{"compound": "magnesium cobalt oxide (MgCoO2)", "space_group": "Pmn2_1", "system": "(100) surface, 6.6 Å thick film", "method": "PBE0", "remark": "not the ground state", "calculated band gap [eV]": 3.74}
{"compound": "ScNbSe2Te2", "space_group": "Pmn2_1", "system": "ultrathin sheet, thickness 1 layer", "method": "rVV10", "remark": "doubtful", "density of states within about 0.2 eV of the Fermi level [states/eV per atom]": 0.366}
{"compound": "Mg3SSeTe", "space_group": "P3m1", "method": "GGA-PBEsol", "lattice constant a [Å]": 4.237, "lattice constant c [Å]": 10.45}
{"compound": "rutile tin(IV) oxide", "system": "nitrogen-for-oxygen substitution, site fraction 1/16", "method": "AM05", "net spin moment of the cell [μB]": 1, "largest spin moment on one atom [μB]": 0.581}
{"compound": "niobium nickel silicide (NbNiSi)", "space_group": "F-43m", "system": "(110) surface, 8.0 Å thick film", "method": "GGA-PBE", "surface energy [J/m2]": 1.78}
{"compound": "NaNCO", "space_group": "R3m", "system": "(11-20) surface, 5.2 Å thick film", "method": "GGA-PBE", "remark": "doubtful: it includes the strain energy of another functional's geometry", "surface energy [J/m2]": 0.28}
{"compound": "MoSTe", "space_group": "P-3m1", "system": "phosphorus-for-sulfur substitution, -0.8% biaxial strain in the (0001) plane (indexed on the ordered cell), 1 in 8", "method": "DFT-LDA", "remark": "doubtful: it includes the strain energy of another functional's geometry", "substitution energy [eV]": 1.43}
{"compound": "CrB-type calcium monosilicide", "method": "MS2", "density of states within about 0.4 eV of the Fermi level [states/eV per atom]": 0.346}
{"compound": "hafnium zirconium titanium nitride (HfZrTiN3)", "space_group": "P3m1", "system": "molybdenum-for-titanium substitution, (0001)-oriented, in-plane biaxial strain of +3%, 1 of 4 sites doped", "method": "SevenNet-l3i5 (machine-learned potential)", "substitution energy [eV]": 3.18}
{"compound": "SnSSe", "space_group": "P3m1", "system": "ultrathin sheet, N = 4 layers", "method": "r²SCAN+D3(BJ)", "calculated smallest direct gap [eV]": 1.315}
{"compound": "BAs (boron monoarsenide)", "space_group": "P6_3/mmc", "system": "ultrathin sheet, N = 4 layers", "method": "rev-vdW-DF2", "remark": "doubtful", "work function [eV]": 5.16}
{"compound": "InAs (indium monoarsenide)", "system": "(110)-oriented slab, ca. 9 Å thick", "method": "GGA-PBE", "ionization energy [eV]": 4.90}
{"compound": "KReO4 (potassium tetraoxorhenate(VII))", "space_group": "C2/c", "system": "neutral interstitial hydrogen, 24 atoms per supercell", "method": "DFT-LDA", "calculated widest gap near the Fermi level [eV]": 3.014, "calculated gap between filled and empty levels [eV]": 0.411}
{"compound": "AlInPAs", "space_group": "Pm", "method": "PW91", "remark": "doubtful: it includes the strain energy of another functional's geometry", "energy of formation [eV/atom]": -0.41}
{"compound": "InSb", "system": "(110) film, about 9 Å thick", "method": "PBE+D2", "ionization energy [eV]": 4.56}
{"compound": "Si3C", "space_group": "P3m1", "method": "Tersoff (force field)", "volume [Å³/atom]": 14.5}
{"compound": "tetragonal zirconium oxide sulfide", "system": "(100) surface, 10.7 Å thick film", "method": "PBE0", "ionization energy [eV]": 6.89}
{"compound": "NbW3Se3S5", "space_group": "Pm", "method": "r²SCAN+D3(BJ)", "density of states within about 0.4 eV of the Fermi level [states/eV per atom]": 0.356}
{"compound": "Li2CO3 (dilithium carbonate)", "space_group": "P2_1/m", "method": "GGA-PBEsol", "density [g/cm³]": 2.012, "mean distance to the nearest neighbour [Å]": 1.491, "lattice constant a [Å]": 3.175, "lattice constant b [Å]": 8.827, "lattice constant c [Å]": 4.463, "β of the conventional cell [°]": 102.9, "experimental value": "Li2CO3 (monoclinic, C2/c): density = 2.11 g/cm³"}
{"compound": "TiNbRu4Al2 intermetallic", "space_group": "R-3m", "method": "r2SCAN meta-GGA", "remark": "doubtful", "density of states within about 0.4 eV of the Fermi level [states/eV per atom]": 0.436}
{"compound": "cobalt nickel boride (CoNiB2)", "space_group": "Pmn2_1", "system": "(100) surface, 5.9 Å thick film", "method": "GGA-PBEsol", "mean distance to the nearest neighbour [Å]": 1.910, "distance between the film's outermost nuclei [Å]": 4.400, "shortest distance between two atoms [Å]": 1.770}
{"compound": "rhombohedral SbI3", "space_group": "R-3", "system": "sheet, 3 layers", "method": "HSE06 hybrid DFT", "calculated smallest direct gap [eV]": 2.629, "experimental value": "bulk SbI3 (R-3): band gap = 2.3 eV"}
{"compound": "vacancy-ordered double perovskite cesium hexachlorotellurate(IV)", "system": "(111) surface, 18.1 Å thick film", "method": "optB88-vdW", "calculated smallest direct gap [eV]": 2.752}
{"compound": "ZrTiGe2", "space_group": "R-3m", "system": "(11-20) surface, 7.6 Å film", "method": "GGA-PBE", "density of states within about 0.2 eV of the Fermi level [states/eV per atom]": 0.784}